gaseous GeCl2(NH3) (name: amminedichlorogermanium) was studied in binary-encounter-Bethe (BEB) theory on Hartree-Fock orbitals with an ωB97M-V threshold (remark: this method missed its lab check), where its peak electron-impact TICS equals 13.0 Å².
gaseous Mg(thd) (name: (2,2,6,6-tetramethyl-3,5-heptanedionato)magnesium) was studied in binary-encounter-Bethe (BEB) theory on Hartree-Fock orbitals with an ωB97M-V threshold (remark: this method missed its lab check), where its peak electron-impact TICS equals 31.1 Å².